{"formula": "Nb₂PdPt₆", "sg": "No. 12", "xc": "r²SCAN", "reflectance trough wavelength [nm]": 550, "reflectance at the dip [%]": 58}
{"formula": "hexagonal yttrium trihydride", "sg": "No. 185", "xc": "r²SCAN", "VB1–VB2 splitting [eV]": 1.66}